Task: estimate the Boltzmann transport with scattering in proportion to the density of states (r²SCAN's bands fitted to HSE06's, with spin-orbit coupling) result for ZnTe (temperature: 900, bands: hse06, doping: 20).
Answer: Seebeck coefficient at 900 K and an electron concentration of 10²⁰ cm⁻³ with a scattering rate proportional to the density of states 3 μV/K and Seebeck coefficient at 900 K and a hole concentration of 10²⁰ cm⁻³ (scattering rate proportional to the DOS) 159 μV/K